Simulation summary

Formula; Space group; Functional; Result
Tl2CuF4 (thallium copper fluoride); P2_1/c; r2SCAN; magnetic moment 0.14 μB per atom
KAuTe2 (potassium gold telluride); C2/m; HSEsol; volume 36.5 Å³ per atom
Mg2BeTeO6; Pnma; r2SCAN; volume 10.0 Å³ per atom
LuYSe2F2; Immm; r2SCAN; magnetic moment 0.00 μB per atom
Ca2MnTaO6 (calcium manganese tantalum oxide); P2_1/m; r2SCAN; volume 11.8 Å³ per atom
HgSi2O4; P6/mmm; r²SCAN+rVV10; calculated least direct gap 3.77 eV
CaNi4Ge2; I4/mcm; r2SCAN; calculated band gap 0.00 eV
Rb2MnF5 (rubidium manganese fluoride); I4mm; r²SCAN+U; calculated band gap 2.40 eV